With DFT-r2SCAN, we obtain for the (11-20) surface of Au2SbTe [R-3m] (6.1 Å film) a mean distance to the nearest neighbour of 2.749 Å, a distance between the film's outermost nuclei of 4.043 Å and a shortest distance between two atoms of 2.707 Å.
Calculations on a Ba-on-Sr substitution in SrCuP [P-6m2] (1/8 substitution) with DFT-HSE06 yield a density of states within about 0.4 eV of the Fermi level of 0.086 states/eV per atom.
With PBE0, we obtain for a neutral vacant O site (5-fold site) in Ba2CuWO6 [I4/mmm] (30-atom simulation cell) (remark: doubtful) a calculated widest gap near the Fermi level of 0.302 eV and a calculated gap between filled and empty levels of 0.000 eV.
With DFT-PBEsol, we obtain for Sn substituting for Ni in Ni2GeO4 [Fd-3m] (25% Sn) (remark: doubtful: the moment doesn't fit the electron count, so bands are partly filled on this k-mesh) a net spin moment of the cell of 4.461 μB and a largest spin moment on one atom of 1.325 μB.
With DFT-HSE06, we obtain for the (100) surface of Sc2ZrO [Cmmm] (7.2 Å film) a calculated band gap of 0.0 eV.
Calculations on a neutral vacant N site (site 1 of 3) in AlB3N3As [Pm] (32-atom simulation cell) with DFT (LDA) yield a density of states within about 0.4 eV of the Fermi level of 0.129 states/eV per atom.
With DFT-HSE06, we obtain for a neutral vacant Al site (site 4 of 4) in InAl2As3 [P3m1] (36-atom host supercell, chemical potentials taken from the elemental phases) (remark: doubtful: it includes the strain energy of another functional's geometry) a formation energy of 3.7 eV.
With r2SCAN+rVV10, we obtain for SrCa2Zn3 [P4/mmm] a volume of 26 Å³/atom.